{"formula": "C14H13Ag2NO5P2", "sg": "No. 2", "xc": "HSE06", "calculated energy gap [eV]": 4.1}
{"formula": "Ru3Hf2Sb2", "sg": "No. 160", "xc": "HSE06", "calculated energy gap [eV]": 1.1}
{"formula": "Ti3CoLa2O10", "sg": "No. 119", "xc": "HSE06", "calculated energy gap [eV]": 3.2}
{"formula": "C14H28CuN2O12S2", "sg": "No. 2", "xc": "HSE06", "calculated energy gap [eV]": 3.5}
{"formula": "indium sesquiselenide (In2Se3)", "sg": "No. 148", "xc": "HSE06", "calculated energy gap [eV]": 0.4, "lab value": "In2Se3 (phase not stated): band gap = 1.3 eV"}
{"formula": "Tb5As2O10Cl", "sg": "No. 12", "xc": "HSE06", "remark": "4f levels left out", "calculated energy gap [eV]": 4.4}
{"formula": "SnGaCo", "sg": "No. 139", "xc": "r²SCAN", "calculated energy gap [eV]": 0.0}
{"formula": "Al3AuCo2", "sg": "No. 123", "xc": "r²SCAN", "calculated energy gap [eV]": 0.0}
{"formula": "Pd3BaH6", "sg": "No. 146", "xc": "HSE06", "calculated energy gap [eV]": 0.0}
{"formula": "Cu2LaO4", "sg": "No. 88", "xc": "HSE06", "calculated energy gap [eV]": 1.8}
{"formula": "palladium(II) metaarsenate (PdAs2O6)", "sg": "No. 162", "xc": "GW (G0W0@r²SCAN)", "calculated energy gap [eV]": 3.1}
{"formula": "barium orthoborate (Ba3(BO3)2)", "sg": "No. 12", "xc": "HSE06", "calculated energy gap [eV]": 4.6}